{"formula": "free-standing ZrO₂ slab (parent phase: antipolar orthorhombic Pbca, orientation: (100), cation layers: 6)", "case": "indexed on a 10.1 × 5.3 × 5.1 Å cell, with 1 HCl taken up on each face per 27 Å² cell", "xc": "one-shot HSE06 on r²SCAN+rVV10 orbitals and geometries", "remark": "this method missed its lab check; sensitive to the arrangement of H; the k-mesh can miss a band edge", "ionisation energy (from the bulk band edge, mean of both faces) [eV]": 9.16}
{"formula": "a free-standing (100) film of 6 cation layers cut from monoclinic (P21/c) HfO2", "case": "with 1 HCl taken up on each face per 27 Å² cell", "xc": "HSE06 on r²SCAN+rVV10 geometries", "remark": "not checked against measurements; sensitive to the arrangement of H; the k-mesh can miss a band edge", "ionisation energy (mean of both faces) [eV]": 9.02, "electron affinity (mean of both faces) [eV]": 3.75, "calculated band gap (counting any surface states) [eV]": 5.28}